densified a-SiO2, one N2 molecule by r2SCAN on r2SCAN+rVV10 geometries (remark: not checked against measurements; the glass is a bond-switching model) -> median permeation activation energy E_P (5 cells, maximum along the most favorable pathway through the glass, measured from the free gas) 2.34 eV, median migration energy E_m of 5 model cells (deepest site to the peak of the lowest-barrier path across the glass) 2.01 eV